NH$_{3}$ adsorbed on the α-cristobalite SiO$_{2}$ (101) surface with 2.4 OSiMe3 nm⁻² and 2.4 OH nm⁻², molecular adsorbate, areal density 0.61 nm⁻² by HSE06-D3//r²SCAN+rVV10 (remark: not checked against measurements; one of several forms of this termination) => adsorption energy (negative if bound) -0.73 eV
BCl$_{3}$ at the mono-H-terminated Si(110) surface, one H per topmost Si, molecular adsorbate, areal density 0.80 nm⁻² by rev-vdW-DF2//r²SCAN+rVV10 (remark: not checked against measurements) => adsorption energy (negative if bound) -0.28 eV
Mo(CO)6 adsorbed on Mo(110) with an O precoverage of 4.6 nm⁻², simulation cell of 1.75 nm² in the surface plane by optB88-vdW//rev-vdW-DF2 (remark: the same calculation in rev-vdW-DF2 missed its lab check on clean surfaces) => adsorption energy E$_{ads}$ (negative = bound) -3.93 eV, change in adsorption energy relative to the clean surface (positive = weaker binding) 0.47 eV
dicobalt hexacarbonyl tert-butylacetylene adsorbed on bare monoclinic HfO2(-111), molecular adsorbate, areal density 0.76 nm⁻² by RPBE-D3//r²SCAN+rVV10 (remark: not checked against measurements; at best metastable, as a reacted form is lower in r2SCAN+rVV10) => adsorption energy (negative if bound) -0.87 eV